Simulation summary

monoclinic hafnium dioxide (P2_1/c), Mg-W pair (Mg_Hf–W_Hf), charge 0, atom: O with 1 W at 1.82 Å, 1 Hf at 2.16 Å and 1 Mg at 2.38 Å, 1.8 Å from the defect by r2SCAN -> net Bader charge on O in the ground state -1.11 e, change in O Bader charge relative to the perfect crystal 0.18 e
monoclinic ZrO2 (P21/c), Sc on Zr's site next to a vacancy of O, charge -1, on the O site with 4 Zr at 2.15 to 2.27 Å, atom: O with 2 Zr at 2.03 to 2.12 Å and 1 Sc at 2.05 Å, 2.0 Å from the defect by r2SCAN (remark: the vacancy's electrons may be shared out unevenly) -> net Bader charge on O in the ground state -1.29 e, change in O Bader charge relative to the perfect crystal 0.01 e
hafnium zirconate (HfZrO4) (Pc), Ag-on-Hf substitution (Ag_Hf), polar orthorhombic phase, Hf and Zr in alternate (001) planes, charge -1 by r2SCAN -> average net Bader charge of 2 oxygen atoms at a distance of 2.0 Å from the defect centre -1.13 e, average net Bader charge of 2 oxygen atoms at a distance of 2.1 Å from the defect centre -1.19 e, q_Bader(O) for one atom 2.4 Å from the defect center -1.28 e, q_Bader(O) for one atom 2.6 Å from the defect center -1.31 e, q_Bader(O) for one atom 2.7 Å from the defect center -1.28 e, q_Bader(O) for one atom 3.2 Å from the defect center -1.32 e